DFT results

[DFT-r2SCAN] regular O atom near the a-HfO2/a-InGaZnO4 interface, 1.8 Å into the amorphous HfO2 from interface 1, total charge +1, reaction: O-H → H on another O, sought towards the channel's middle (remark: one path at one site in one model; only H's modes are counted; not checked against measurements): vibrational zero-point term in the forward activation barrier for ¹H = -0.145 eV, zero-point energy correction to the forward activation energy, with deuterium = -0.102 eV, zero-point contribution to the barrier of the back reaction with hydrogen = -0.146 eV, change in reverse barrier height due to zero-point energy, D case = -0.104 eV, ZPE(final state) − ZPE(initial state), H isotope = 0.002 eV, zero-point vibrational energy (ZPVE) correction to the energy of reaction, deuterium case = 0.001 eV
[DFT-r2SCAN] regular Ge-Ge bond near the nitrogen-incorporated GeO2/Ge(001) interface, 1.1 Å into the Ge from interface 2, total charge 0, reaction: Ge-Ge + H2 → Ge-H + H-Ge (remark: one path at one site in one model; only H's modes are counted; not checked against measurements): vibrational zero-point term in the forward activation barrier for ¹H = -0.047 eV, zero-point energy correction to the forward activation energy, with deuterium = -0.033 eV, zero-point contribution to the barrier of the back reaction with hydrogen = -0.086 eV, change in reverse barrier height due to zero-point energy, D case = -0.061 eV, ZPE(final state) − ZPE(initial state), H isotope = 0.039 eV, zero-point vibrational energy (ZPVE) correction to the energy of reaction, deuterium case = 0.028 eV
[DFT-r2SCAN] a regular O atom near the interface of amorphous Al2O3 on amorphous In3GaZn2O8, 1.4 Å into the amorphous Al2O3 from interface 2, total charge +1, reaction: O-H → H on another O, sought towards the channel's middle (remark: one path at one site in one model; may include a change elsewhere in the stack; only H's modes are counted, with one too many at the saddle; not checked against measurements): vibrational zero-point term in the forward activation barrier for ¹H = -0.091 eV, zero-point energy correction to the forward activation energy, with deuterium = -0.064 eV, zero-point contribution to the barrier of the back reaction with hydrogen = -0.080 eV, change in reverse barrier height due to zero-point energy, D case = -0.056 eV, ZPE(final state) − ZPE(initial state), H isotope = -0.011 eV, zero-point vibrational energy (ZPVE) correction to the energy of reaction, deuterium case = -0.008 eV
[DFT-r2SCAN] a regular In-O bond near the interface of amorphous Al2O3 on amorphous InGaZn4O7, 2.0 Å into the amorphous InGaZn4O7 from interface 2, total charge 0, reaction: among the atoms of In-O + HF, a step that breaks In-O, Zn-F, Zn-O, Zn-O, O-H and Al-O and forms In-F, Zn-O, Zn-O, Zn-F, O-Al, Al-O and O-H (remark: one path at one site in one model; a more direct path may be much lower; only H's modes are counted; not checked against measurements): vibrational zero-point term in the forward activation barrier for ¹H = -0.069 eV, zero-point energy correction to the forward activation energy, with deuterium = -0.049 eV, zero-point contribution to the barrier of the back reaction with hydrogen = -0.079 eV, change in reverse barrier height due to zero-point energy, D case = -0.056 eV, ZPE(final state) − ZPE(initial state), H isotope = 0.010 eV, zero-point vibrational energy (ZPVE) correction to the energy of reaction, deuterium case = 0.007 eV